Compound	Space group	Case	Theory	Remark	Result
reaction Ti(N(CH3)2)2Cl2* → Ti(N(CH3)2)Cl2* + N(CH3)2* on Al-terminated Al3Ti(110) precovered with 17.1 Al per nm²	-	supercell area of 1.4 nm²	RPBE//rev-vdW-DF2	no saddle was found on the path	energy of the proposed path's top relative to the gas-phase reactant 1.07 eV; energy of the proposed path's top less that on the clean surface, both relative to the gas 0.71 eV
bare amorphous HfO2	-	surface Hf atom (bonded to 5 O, and to S of the adsorbate; 1.7 Å below the adsorbate-free surface's top heavy atom) beside reacted H2S (split into SH (on Hf) and H (on O)), coverage 0.84 per nm²	r²SCAN ΔSCF on r²SCAN+rVV10 geometries	its lab check passed, but had no case like this; one small patch, and a learned potential made the glass; other products may be lower; less sure for a transition metal in a compound	core-level Hf 4f7/2 binding-energy shift (relative to the substrate's own line) 0.01 eV; initial-state part of the Hf 4f7/2 shift (relative to the substrate's own line) 0.05 eV; final-state (screening) part of the Hf 4f7/2 shift (relative to the substrate's own line) -0.04 eV
amorphous In-Ga-Zn-O (In:Ga:Zn = 2:3:1)	-	O atom (bonded to 1 In, 2 Ga and 1 Zn at 1.89 to 2.19 Å), undefected host, quenched structure no. 5	DFT (r2SCAN)	such values missed their lab check; a learned potential made the glass	quadrupole coupling C_Q of ¹⁷O 4.31 MHz; field-gradient asymmetry η 0.40
wurtzite GaN	P63mc	Cu replacing Ga (Cu_Ga), -1 charge state with 1 unpaired e⁻	HSE06 (partly with r²SCAN force constants) + T-matrix	not checked against measurements; the defect's scattering is probably a little low; a charged defect's resonance can depend on the cell's size; leaves out scattering by the defect's spin or reorientation	lowest resonant phonon-scattering frequency (sharp or broad, from the scattering phase shifts) 2.9 THz
silicon monovacancy near the interface of Si2N2O with the (001) face of silicon	-	0.9 Å into the Si from interface 1, at a site bonded to 2 N + 2 Si, Fermi level at the VBM of Si, against Si	hybrid DFT (HSE06)	one site in one model; a nearby site is lower; a lower state of another sort isn't counted; includes a wider rearrangement of the stack; its rebonding leaves an atom further out short of a bond; not checked against measurements	formation energy (charge +2) 3.71 eV; formation energy (charge -2) 6.46 eV
a-SiO2 (4.1 F/nm²)	-	N atom (bonded to 2 C and Hf; one of 3 alike) of intact adsorbed Hf(NEt2)4, θ = 0.69 nm⁻²	PBEsol ΔSCF on r²SCAN+rVV10 geometries	not checked against measurements; one small patch, and a learned potential made the glass; the surface is metastable, as it has a lower form	core-level N 1s binding-energy shift (relative to N bonded to 2 C and Hf in gaseous Hf(NEt2)4) 0.62 eV
zinc-blende ZnS	-	Al replacing Zn complexed with a vacant S site (Al_Zn–Va_S), most stable configuration of each charge state	DFT (r2SCAN)	the pair may not be bound; not checked against measurements	lowest principal value of the elastic dipole (positive if it expands the crystal) (charge +3, Fermi level at the valence band top) 13.9 eV; middle principal value of the elastic dipole (positive if it expands the crystal) (charge +3, Fermi level at the valence band top) 13.9 eV; highest principal value of the elastic dipole (positive if it expands the crystal) (charge +3, Fermi level at the valence band top) 15.7 eV
gaseous [ZnBr2]2	-	name: zinc dibromide dimer	binary-encounter-Bethe (BEB) theory on G0W0 levels//ωB97X-D3(BJ)	not checked against measurements	total electron-impact ionization cross section at 12 eV 0.820 Å²; total electron-impact ionization cross section at 15 eV 4.08 Å²; total electron-impact ionization cross section at 20 eV 9.10 Å²; total electron-impact ionization cross section at 30 eV 15.6 Å²; total electron-impact ionization cross section at 50 eV 20.5 Å²; total electron-impact ionization cross section at 70 eV 21.3 Å²
the gas-phase ligand exchange BBr3 + Al(N(CH3)2)3 → BBr2N(CH3)2 + Al(N(CH3)2)2Br	-	-	transition-state theory with Eckart tunneling on r²SCAN-D4//ωB97X-D3(BJ)	not checked against measurements; in ωB97M-V at 300 °C it's limited by collisions, so only an upper bound; overstated, as the saddle lies below the reactants; the pair may be trapped as a complex	log10 of the rate constant in cm³ molecule⁻¹ s⁻¹ (100 °C, high-pressure limit) -9.7; log10 of the rate constant in cm³ molecule⁻¹ s⁻¹ (200 °C, high-pressure limit) -9.6; log10 of the rate constant in cm³ molecule⁻¹ s⁻¹ (300 °C, high-pressure limit) -9.6; log10 of the rate constant in cm³ molecule⁻¹ s⁻¹ (400 °C, high-pressure limit) -9.5
AlNi	Pm-3m	phosphorus atoms randomly occupying aluminum lattice sites, defect-to-lattice-site ratio 6.1:100, corresponding to 12% of the aluminum positions	r²SCAN on PBEsol geometries	-	density of states at the Fermi level 0.34 states/(eV atom)
diamond cubic Si	Fd-3m	substitutional Se dopant complexed with a substitutional Sn dopant (Se_Si–Sn_Si), M_tot = 1 μ_B at q = +1, M_tot = 0 μ_B at q = 0	DFT (r2SCAN)	such energies were too low in their lab check	vertical emission energy if radiative (electron capture at charge +1) 0.14 eV; vertical photoionization energy (electron release from charge 0) 0.17 eV; vertical emission energy if radiative (hole capture at charge 0) 0.61 eV; vertical photoionization energy (hole release from charge +1) 0.64 eV
4H-SiC	P63mc	Be on Si's site next to Sc on Si's site, 4H polytype, charge -1, on the Si site with 4 C at 1.88 to 1.89 Å	DFT (r2SCAN)	HSE06 may give another structure	Bader charge of C (one atom 3.4 Å from the defect's centre) -2.68 e; Bader charge of Si (one atom 3.5 Å from the defect's centre) 2.73 e; Bader charge of C (one atom 3.5 Å from the defect's centre) -2.62 e; Bader charge of Si (one atom 3.9 Å from the defect's centre) 2.74 e; Bader charge of Si (one atom 4.0 Å from the defect's centre) 2.73 e
rock-salt MgO	-	Sc replacing Mg complexed with a vacant Mg site (Sc_Mg–Va_Mg), charge +1, spin 1, about C2v symmetry, nucleus: Mg with 6 O at 2.00 to 2.23 Å, 2.23 Å from the atom with the most spin, mean of 2 alike	r²SCAN on HSE06 geometries	HSE06, which gave the structure, may spread the hole too far	quadrupole coupling eQVzz/h of ²⁵Mg 3.72 MHz; net spin on the atom (in its Voronoi cell) 0.005 electrons
surface reaction CH3CH2CH2C_ads → CH3CH2CHC_ads + H_ads on CoSi2(110), Co/Si termination	-	-	harmonic transition-state theory on r²SCAN+rVV10//rev-vdW-DF2	the same calculation in rev-vdW-DF2 missed its lab check on barriers	log10 of the forward rate constant in s⁻¹ (200 °C) 4.6; log10 of the forward rate constant in s⁻¹ (300 °C) 6.0; log10 of the forward rate constant in s⁻¹ (400 °C) 7.0; log10 of the backward rate constant in s⁻¹ (300 °C, per site at unit coverages) 9.4
zinc-blende GaAs	-	Mg replacing Ga complexed with Sn replacing Ga (Mg_Ga–Sn_Ga), charge 0, atom: Sn with 4 As at 2.57 to 2.61 Å, part of the defect	PBEsol ΔSCF on r²SCAN geometries	such values missed their lab check, which had only other elements; one k-point can split like atoms by about 0.3 eV	core-level Sn 3d binding-energy shift (relative to Sn on Ga's site at charge +1) -0.24 eV
beta-Si3N4	P63/m	Ge on Si's site next to Hf on Si's site, charge -2, atom: Ge with 3 N at 1.93 to 2.06 Å, part of the defect	PBEsol ΔSCF on r²SCAN geometries	such values missed their lab check	core-level Ge 2p binding-energy shift (relative to Ge on Si's site at charge 0) -2.37 eV